Relaxed structures from a DFT study of these cases:
- diethylzinc adsorbed on a full inhibitor layer of butanethiol (bound by BuSH → C4H9S* + ½ H2; 5.9 per nm²) on bare Mo(110)
- the reaction ZnEt2 → ZnEt* + Et* (ZnEt2 = diethylzinc) at a full inhibitor layer of butanethiol (bound by BuSH → C4H9S* + ½ H2; 5.9 per nm²) on bare Mo(110)
- the reaction ZnEt2 → C4H9Zn* + H* (by C-H scission; ZnEt2 = diethylzinc) at a full inhibitor layer of butanethiol (bound by BuSH → C4H9S* + ½ H2; 5.9 per nm²) on bare Mo(110)
- the reaction [C4H9S]* + ZnEt2 → Et* + [C4H9S]ZnEt (ZnEt2 = diethylzinc) at a full inhibitor layer of butanethiol (bound by BuSH → C4H9S* + ½ H2; 5.9 per nm²) on bare Mo(110)
- diethylzinc adsorbed on a full inhibitor layer of butanethiol (bound by BuSH → C4H9S* + ½ H2; 5.9 per nm²), less one molecule per cell, on bare Mo(110)
- the reaction ZnEt2 → C4H9Zn* + H* (by C-H scission; ZnEt2 = diethylzinc) at a full inhibitor layer of butanethiol (bound by BuSH → C4H9S* + ½ H2; 5.9 per nm²), less one molecule per cell, on bare Mo(110)
- the reaction ZnEt2 → ZnEt* + Et* (ZnEt2 = diethylzinc) at a full inhibitor layer of butanethiol (bound by BuSH → C4H9S* + ½ H2; 5.9 per nm²), less one molecule per cell, on bare Mo(110)
- the reaction [C4H9S]* + ZnEt2 → Et* + [C4H9S]ZnEt* (ZnEt2 = diethylzinc) at a full inhibitor layer of butanethiol (bound by BuSH → C4H9S* + ½ H2; 5.9 per nm²), less one molecule per cell, on bare Mo(110)

They can include metastable forms and reference structures, such as a clean host or a free molecule. Learned potentials proposed many of the starting structures, and made any amorphous part.

A slab (C32H72Mo88S8), relaxed in r2SCAN+rVV10 with the first 44 atoms held:
200
Lattice="12.9631 0 0 -6.1003 11.8623 0 0 0 27.5" pbc="T T F"
Mo 6.482 0 6
Mo 9.15 0.539 6
Mo 11.819 1.078 6
Mo 1.525 1.618 6
Mo 4.194 2.157 6
Mo 6.863 2.696 6
Mo 9.532 3.235 6
Mo -0.762 3.774 6
Mo 1.906 4.314 6
Mo 4.575 4.853 6
Mo 7.244 5.392 6
Mo -3.05 5.931 6
Mo -0.381 6.47 6
Mo 2.288 7.01 6
Mo 4.957 7.549 6
Mo 7.625 8.088 6
Mo -2.669 8.627 6
Mo 0 9.166 6
Mo 2.669 9.706 6
Mo 5.338 10.245 6
Mo -4.957 10.784 6
Mo -2.288 11.323 6
Mo 0 0 8.223
Mo 2.669 0.539 8.223
Mo 5.338 1.078 8.223
Mo 8.007 1.618 8.223
Mo 10.676 2.157 8.223
Mo 0.381 2.696 8.223
Mo 3.05 3.235 8.223
Mo 5.719 3.774 8.223
Mo 8.388 4.314 8.223
Mo -1.906 4.853 8.223
Mo 0.763 5.392 8.223
Mo 3.431 5.931 8.223
Mo 6.1 6.47 8.223
Mo 8.769 7.01 8.223
Mo -1.525 7.549 8.223
Mo 1.144 8.088 8.223
Mo 3.813 8.627 8.223
Mo 6.482 9.166 8.223
Mo -3.813 9.706 8.223
Mo -1.144 10.245 8.223
Mo 1.525 10.784 8.223
Mo 4.194 11.323 8.223
Mo 9.15 0.512 10.444
Mo 11.816 1.078 10.45
Mo 1.538 1.622 10.449
Mo 6.857 2.712 10.439
Mo -0.763 3.748 10.436
Mo 1.89 4.329 10.431
Mo 4.544 4.878 10.43
Mo 7.262 5.394 10.431
Mo 7.627 8.094 10.439
Mo 5.354 10.231 10.435
Mo -2.295 11.345 10.411
Mo 6.505 0.018 10.491
Mo 4.199 2.162 10.466
Mo 9.532 3.224 10.516
Mo -3.04 5.944 10.469
Mo -0.401 6.448 10.493
Mo 2.281 7.024 10.464
Mo 4.962 7.551 10.46
Mo -2.646 8.623 10.452
Mo -0.006 9.16 10.453
Mo 2.669 9.712 10.455
Mo -4.953 10.784 10.453
Mo 5.739 3.802 12.542
Mo 2.663 0.536 12.61
Mo 5.293 1.062 12.638
Mo 10.678 2.156 12.616
Mo 0.412 2.692 12.594
Mo 0.813 5.403 12.583
Mo 3.42 5.892 12.61
Mo 6.121 6.502 12.616
Mo 8.748 7.004 12.6
Mo 1.172 8.059 12.585
Mo 3.846 8.632 12.618
Mo 6.491 9.174 12.614
Mo -3.802 9.747 12.586
Mo -1.145 10.257 12.58
Mo 4.202 11.309 12.585
Mo -6.099 11.859 12.613
Mo 3.055 3.258 12.661
Mo 8.4 4.35 12.658
Mo 1.487 10.727 12.694
Mo 7.988 1.612 12.78
Mo -1.892 4.842 12.759
Mo -1.458 7.595 12.798
S 8.869 0.039 14.4
S 7.1 3.185 14.393
S -2.75 6.352 14.427
S 3.669 1.769 14.487
S -1.033 3.243 14.466
S 4.617 7.114 14.45
S -5.27 10.326 14.46
S -0.37 9.129 14.552
H -2.491 9.74 15.425
H 10.807 1.455 15.61
H 1.703 1.829 15.831
H 4.572 5.185 15.848
H 7.648 8.323 15.755
C 11.084 2.46 15.93
H 2.997 6.003 15.872
C 2.696 1.42 16.035
C 4.077 6.155 15.96
C 7.302 9.332 16.001
C -1.57 9.503 15.962
H 2.612 0.334 16.113
H 10.169 3.043 16.066
H -0.501 5.263 16.116
H 6.214 9.311 16.102
C 6.755 2.972 16.199
C -2.435 6.166 16.242
H -0.444 6.999 16.199
C 2.593 11.683 16.227
H 5.67 3.04 16.275
H 3.763 9.88 16.264
H -0.652 11.423 16.277
H 1.609 11.238 16.377
H 7.051 1.952 16.451
H 10.026 5.241 16.53
H -1.713 8.584 16.532
C -0.965 6.126 16.602
H 4.669 11.336 16.619
H 8.708 0.822 16.665
H -2.962 6.995 16.72
H 8.509 4.053 16.767
H 7.041 4.999 16.845
C 3.709 10.834 16.8
C -1.118 10.625 16.871
H -3.954 10.211 16.951
H -0.3 1.605 17.098
H 3.431 3.121 17.117
C 7.455 4.004 17.054
C -1.019 2.428 17.179
H 5.494 7.192 17.202
C -4.965 9.896 17.225
C 3.337 2.037 17.262
H -0.428 3.348 17.259
C 4.453 6.848 17.254
H -2.008 11.08 17.325
H 4.353 1.645 17.385
H 3.833 7.744 17.38
H 0.711 9.733 17.585
H -5.483 10.799 17.566
H 1.148 5.049 18.022
H 8.696 8.029 18.024
C -0.205 10.167 18.001
C -0.766 6.049 18.112
H 1.263 6.806 18.09
H 10.489 1.356 18.349
C 3.519 10.606 18.303
H 1.528 2.161 18.413
C 11.099 2.261 18.439
H 4.994 5.096 18.363
H 3.289 5.467 18.415
C 8.115 8.892 18.37
H 6.708 0.266 18.459
C 2.538 1.761 18.533
H 10.39 3.097 18.5
C 7.367 3.688 18.544
H -1.309 5.184 18.513
C 0.708 5.944 18.473
C 4.282 5.922 18.454
H 5.243 9.331 18.542
H -0.702 9.353 18.543
H 2.762 9.83 18.46
H -1.21 6.932 18.588
H 7.128 8.501 18.633
H 2.426 0.677 18.66
H 7.905 2.753 18.743
H 6.324 3.5 18.826
H 3.112 11.513 18.764
H 5.549 11.025 18.917
C 4.813 10.221 19
C 0.115 11.296 18.97
H 8.984 5.013 19.126
H 7.384 5.741 19.234
C 7.942 4.814 19.394
H -3.192 9.883 19.358
H -0.806 11.687 19.413
H 0.869 5.891 19.552
C -4.187 9.499 19.6
H -0.354 1.343 19.698
C -1.034 2.198 19.714
H 3.259 3.452 19.683
C 3.183 2.366 19.773
H -0.424 3.099 19.828
C 4.464 6.625 19.792
H 0.766 10.97 19.783
H 4.194 1.977 19.919
H 5.444 7.103 19.86
H 3.71 7.405 19.927
H -4.777 10.334 19.987
H 4.659 10.012 20.061
H -4.077 8.767 20.403
H 7.908 4.58 20.459
H 11.296 2.106 20.599
H 4.376 5.926 20.626
H 2.607 2.144 20.674

A slab (C36H82Mo88S8Zn), relaxed in r2SCAN+rVV10 with the first 44 atoms held:
215
Lattice="12.9631 0 0 -6.1003 11.8623 0 0 0 30" pbc="T T F"
Mo 6.482 0 6
Mo 9.15 0.539 6
Mo 11.819 1.078 6
Mo 1.525 1.618 6
Mo 4.194 2.157 6
Mo 6.863 2.696 6
Mo 9.532 3.235 6
Mo -0.762 3.774 6
Mo 1.906 4.314 6
Mo 4.575 4.853 6
Mo 7.244 5.392 6
Mo -3.05 5.931 6
Mo -0.381 6.47 6
Mo 2.288 7.01 6
Mo 4.957 7.549 6
Mo 7.625 8.088 6
Mo -2.669 8.627 6
Mo 0 9.166 6
Mo 2.669 9.706 6
Mo 5.338 10.245 6
Mo -4.957 10.784 6
Mo -2.288 11.323 6
Mo 0 0 8.223
Mo 2.669 0.539 8.223
Mo 5.338 1.078 8.223
Mo 8.007 1.618 8.223
Mo 10.676 2.157 8.223
Mo 0.381 2.696 8.223
Mo 3.05 3.235 8.223
Mo 5.719 3.774 8.223
Mo 8.388 4.314 8.223
Mo -1.906 4.853 8.223
Mo 0.763 5.392 8.223
Mo 3.431 5.931 8.223
Mo 6.1 6.47 8.223
Mo 8.769 7.01 8.223
Mo -1.525 7.549 8.223
Mo 1.144 8.088 8.223
Mo 3.813 8.627 8.223
Mo 6.482 9.166 8.223
Mo -3.813 9.706 8.223
Mo -1.144 10.245 8.223
Mo 1.525 10.784 8.223
Mo 4.194 11.323 8.223
Mo 9.164 0.538 10.419
Mo 11.82 1.103 10.44
Mo 1.537 1.624 10.436
Mo 6.855 2.711 10.438
Mo 1.897 4.314 10.418
Mo 4.547 4.872 10.42
Mo 7.269 5.381 10.435
Mo 4.967 7.541 10.428
Mo 7.611 8.108 10.394
Mo 2.665 9.705 10.449
Mo 5.349 10.223 10.429
Mo -4.944 10.79 10.44
Mo -2.277 11.333 10.447
Mo 6.495 0.007 10.481
Mo 4.198 2.153 10.468
Mo 9.523 3.222 10.547
Mo -0.781 3.764 10.488
Mo -3.047 5.923 10.47
Mo -0.383 6.467 10.479
Mo 2.288 7.028 10.495
Mo -2.647 8.629 10.46
Mo -0.012 9.153 10.494
Mo 5.741 3.791 12.515
Mo 8.736 7.026 12.536
Mo 4.258 11.334 12.509
Mo 0.033 0.011 12.591
Mo 2.67 0.531 12.601
Mo 0.401 2.683 12.618
Mo 3.053 3.249 12.65
Mo 0.83 5.427 12.612
Mo 3.432 5.876 12.608
Mo 6.107 6.525 12.568
Mo 6.48 9.169 12.574
Mo -3.829 9.731 12.582
Mo -1.114 10.244 12.646
Mo 1.55 10.769 12.617
Mo 5.302 1.049 12.685
Mo 7.952 1.626 12.71
Mo -1.825 4.835 12.657
Mo 1.19 8.059 12.66
Mo 3.812 8.629 12.711
Mo 10.682 2.144 12.769
Mo 8.385 4.411 12.808
Mo -1.616 7.532 12.79
S 9.366 0.579 14.356
S 6.98 3.082 14.408
C 2.219 9.167 14.429
H 3.304 9.534 14.415
S 7.58 10.412 14.431
S 3.595 1.747 14.51
S 9.588 5.984 14.503
S 4.732 6.973 14.492
S -0.976 3.249 14.565
H 1.702 10.158 14.604
S -0.999 9.018 14.739
Zn 0.027 6.676 14.845
H 1.541 1.427 15.714
H 4.71 4.906 15.676
H 2.168 7.392 15.7
C 2.098 8.472 15.788
H -3.027 9.826 15.802
H 5.643 10.08 15.787
H 3.153 5.707 15.864
C 4.233 5.858 15.908
H 8.684 7.682 15.926
H 6.707 8.67 15.867
C 6.678 9.761 15.927
H 1.598 11.83 15.924
C 2.583 1.281 16.012
H 11.907 1.325 15.999
H 7.725 6.195 15.999
C 8.697 0.384 16.083
H 10.406 2.269 16.061
C 11.49 2.329 16.134
C 8.738 6.6 16.06
H 2.753 0.215 16.177
C 6.422 2.775 16.155
H 5.391 3.124 16.167
C -2.1 9.383 16.173
H 6.394 1.689 16.258
H 1.146 8.706 16.257
H 8.585 1.398 16.465
H 2.891 8.783 16.474
H 0.941 5.149 16.619
H -2.322 8.427 16.648
H 3.655 10.442 16.568
H -0.778 5.354 16.726
C 0.154 5.913 16.664
H -1.283 11.301 16.72
H 2.741 3.17 17.015
H 8.319 3.29 17.048
C 3.391 11.388 17.043
C -1.345 10.288 17.137
C 2.958 2.114 17.223
C 7.248 3.431 17.239
H 7.081 4.513 17.231
C 4.68 6.434 17.236
H -2.432 6.486 17.228
H -0.312 9.931 17.218
C 7.272 10.276 17.22
H -5.723 11.373 17.233
H 10.432 0.013 17.309
C 9.473 6.223 17.328
H 5.775 6.492 17.263
H 4.323 7.465 17.334
H -4.633 10 17.27
H 4.037 2.043 17.397
C -1.087 2.949 17.458
H -0.014 3.159 17.5
H 9.447 5.139 17.471
H -1.585 3.915 17.569
C 0.326 6.769 17.914
H 1.309 7.246 17.959
H -0.413 7.576 17.969
H 1.574 10.725 17.952
H 1.158 1.684 18.33
H 4.486 4.566 18.28
C 2.533 11.136 18.285
H 3.075 5.592 18.38
C 4.17 5.606 18.409
H -4.078 8.004 18.369
H 6.558 8.626 18.395
C 6.537 9.72 18.432
H 5.486 10 18.356
C 2.238 1.674 18.495
C -1.956 10.317 18.533
H -3.007 10.61 18.466
H 11.961 1.099 18.578
H 7.02 1.772 18.58
H 10.386 1.865 18.57
C 11.462 2.073 18.639
C 6.893 2.859 18.61
C 8.904 6.925 18.557
H 2.497 0.634 18.71
H 7.858 6.627 18.699
H 8.4 0.237 18.753
H 5.829 3.028 18.808
H 0.221 6.179 18.836
H 3.395 9.241 18.898
H -1.953 9.3 18.944
H 4.915 0.408 19.07
C 3.132 10.209 19.332
H 2.266 3.578 19.536
C -1.217 11.256 19.476
H 8.792 3.281 19.565
H -0.184 10.929 19.624
C 2.588 2.546 19.693
C 7.726 3.451 19.736
H -2.216 6.953 19.693
H 7.571 4.529 19.812
C 4.647 6.131 19.756
H 5.74 6.143 19.808
C -3.256 6.643 19.819
C 7.11 10.202 19.757
H 4.032 10.634 19.781
H 7.096 11.295 19.82
H 3.669 2.561 19.864
H 4.301 7.154 19.923
H -4.815 9.881 19.877
C -1.196 2.732 19.978
H -0.127 2.93 20.08
H -1.713 3.691 20.065
H 9.712 5.576 20.052
H 2.416 10.026 20.137
H -1.697 11.304 20.456
H 2.116 2.18 20.608
H 4.281 5.515 20.58
H 6.542 9.811 20.604
H 7.468 3.009 20.7
H -3.665 7.171 20.682
H 11.458 2.105 20.817

A slab (C30H68Mo88S7), relaxed in r2SCAN+rVV10 with the first 44 atoms held:
193
Lattice="12.9631 0 0 -6.1003 11.8623 0 0 0 30" pbc="T T F"
Mo 6.482 0 6
Mo 9.15 0.539 6
Mo 11.819 1.078 6
Mo 1.525 1.618 6
Mo 4.194 2.157 6
Mo 6.863 2.696 6
Mo 9.532 3.235 6
Mo -0.762 3.774 6
Mo 1.906 4.314 6
Mo 4.575 4.853 6
Mo 7.244 5.392 6
Mo -3.05 5.931 6
Mo -0.381 6.47 6
Mo 2.288 7.01 6
Mo 4.957 7.549 6
Mo 7.625 8.088 6
Mo -2.669 8.627 6
Mo 0 9.166 6
Mo 2.669 9.706 6
Mo 5.338 10.245 6
Mo -4.957 10.784 6
Mo -2.288 11.323 6
Mo 0 0 8.223
Mo 2.669 0.539 8.223
Mo 5.338 1.078 8.223
Mo 8.007 1.618 8.223
Mo 10.676 2.157 8.223
Mo 0.381 2.696 8.223
Mo 3.05 3.235 8.223
Mo 5.719 3.774 8.223
Mo 8.388 4.314 8.223
Mo -1.906 4.853 8.223
Mo 0.763 5.392 8.223
Mo 3.431 5.931 8.223
Mo 6.1 6.47 8.223
Mo 8.769 7.01 8.223
Mo -1.525 7.549 8.223
Mo 1.144 8.088 8.223
Mo 3.813 8.627 8.223
Mo 6.482 9.166 8.223
Mo -3.813 9.706 8.223
Mo -1.144 10.245 8.223
Mo 1.525 10.784 8.223
Mo 4.194 11.323 8.223
Mo 6.513 0.026 10.441
Mo 9.166 0.538 10.446
Mo 1.554 1.595 10.412
Mo 6.85 2.703 10.445
Mo -0.778 3.756 10.445
Mo 4.542 4.872 10.432
Mo 7.255 5.397 10.428
Mo 9.904 5.938 10.445
Mo 7.611 8.093 10.44
Mo -2.662 8.622 10.432
Mo 5.342 10.222 10.44
Mo 11.818 1.094 10.458
Mo 4.195 2.167 10.459
Mo 9.531 3.216 10.528
Mo 1.897 4.325 10.455
Mo -0.381 6.461 10.489
Mo 2.271 7.021 10.504
Mo 4.951 7.547 10.467
Mo 0.005 9.165 10.464
Mo 2.669 9.7 10.456
Mo -4.958 10.783 10.452
Mo -2.258 11.317 10.458
Mo 0.435 2.671 12.539
Mo 5.723 3.788 12.537
Mo 0.04 0.005 12.603
Mo 2.664 0.551 12.603
Mo 8.396 4.371 12.64
Mo 0.802 5.384 12.632
Mo 3.403 5.887 12.625
Mo 6.11 6.511 12.614
Mo 8.703 7.012 12.605
Mo -1.526 7.604 12.614
Mo 6.458 9.193 12.608
Mo -3.789 9.739 12.612
Mo -1.183 10.244 12.581
Mo 1.486 10.736 12.593
Mo 4.205 11.346 12.559
Mo 5.333 1.019 12.662
Mo 3.099 3.231 12.653
Mo -1.983 4.927 12.707
Mo 1.123 8.098 12.715
Mo 3.816 8.66 12.702
Mo 7.964 1.591 12.777
Mo 10.76 2.221 12.773
S 9.593 0.814 14.392
S 7.142 3.25 14.379
S -0.753 3.541 14.388
S 3.844 1.592 14.495
S -2.761 6.581 14.467
S 4.632 6.981 14.493
C 1.994 9.328 14.461
S -5.292 10.345 14.451
H 0.708 7.497 14.688
H 1.674 10.376 14.701
H 3.056 9.296 14.775
C 1.158 8.363 15.28
H 7.313 8.3 15.635
H -2.863 11.397 15.57
H 0.297 8.856 15.733
H 4.384 4.953 15.762
H -1.959 8.35 15.881
C 7.172 9.341 15.944
C 3.558 0.496 15.98
H -0.86 1.827 16.021
C 4.151 5.994 16.007
H 1.748 7.851 16.047
H 5.645 0.081 16.064
H 1.459 2.834 16.062
C -0.676 2.898 16.132
H 3.066 6.08 16.11
H -0.362 6.374 16.141
C -2.283 7.33 16.106
H 6.106 9.514 16.107
C 9.36 0.781 16.225
C 7.1 3.368 16.223
H 8.309 0.523 16.378
H 9.178 3.902 16.388
H 6.114 3.774 16.465
H 8.084 5.258 16.502
H 2.742 0.925 16.565
H 9.525 1.804 16.57
H 7.14 2.341 16.589
H 5.206 11.794 16.595
H -1.497 3.355 16.693
H -3.205 7.374 16.693
H 3.891 10.638 16.659
C 4.845 0.36 16.766
C 0.676 3.166 16.755
C 8.214 4.213 16.808
C -1.218 6.517 16.809
H 0.819 4.244 16.886
H -3.889 9.666 16.876
C 4.172 11.662 16.933
H -1.609 5.515 17.013
H 5.971 6.436 17.052
H 5.126 1.331 17.192
C 4.891 6.503 17.228
C -4.948 9.686 17.155
H 4.672 7.57 17.364
H -1.661 10.225 17.444
H -5.157 10.714 17.478
H 0.744 1.367 17.928
H -0.403 8.179 17.903
H 0.759 10.642 17.897
C -1.341 11.18 17.876
H 7.997 7.698 17.96
C 0.825 2.449 18.095
H 2.992 2.565 18.13
C -0.763 7.166 18.112
H 1.207 6.27 18.156
C 8.218 4.088 18.331
C 7.78 8.716 18.307
H 4.777 4.685 18.378
C 4.085 11.851 18.446
C 4.527 5.745 18.501
H 8.316 3.029 18.598
H 3.442 5.782 18.643
H 6.72 8.713 18.576
C -0.01 10.995 18.594
H -2.12 11.466 18.593
H 10.5 1.01 18.694
H 7.243 4.406 18.714
H 10.31 4.514 18.724
H 9.276 5.942 18.729
H -0.012 2.716 18.753
C 2.143 2.775 18.786
C 0.333 6.37 18.806
H -1.622 7.278 18.783
H 3.038 11.767 18.76
H 5.991 10.953 18.944
H 6.442 0.077 19.02
H 2.19 3.834 19.048
C 9.322 4.887 19.009
H 4.633 9.826 18.976
H -0.008 5.36 19.053
C 4.936 10.85 19.211
H -3.271 9.032 19.278
H -0.082 10.269 19.406
C -4.336 9.038 19.529
H 6.308 6.297 19.62
H 2.273 2.196 19.703
C 5.221 6.306 19.736
H 0.658 6.85 19.732
H 4.923 7.343 19.913
H -4.574 10.033 19.917
H 9.247 4.827 20.097
H 8.466 8.318 20.334
H 4.847 10.987 20.291
H 4.974 5.731 20.631

A molecule (C6H14SZn), relaxed in r2SCAN+rVV10:
22
C6H14SZn
C 0.301 2.063 1.102
C -0.631 1.597 -0.008
C -1.533 0.452 0.435
C -2.548 -0.011 -0.601
S -1.864 -0.698 -2.166
H -0.264 2.419 1.966
H 0.944 1.249 1.441
H 0.945 2.877 0.767
H -0.049 1.29 -0.883
H -1.258 2.428 -0.346
H -0.917 -0.402 0.756
H -2.088 0.764 1.329
H -3.173 0.83 -0.908
H -3.204 -0.767 -0.169
Zn -0.014 -1.53 -1.465
C 2.321 -1.372 0.244
C 1.679 -2.217 -0.861
H 1.689 -1.318 1.134
H 3.283 -1.787 0.56
H 2.504 -0.346 -0.081
H 2.345 -2.278 -1.727
H 1.533 -3.245 -0.519
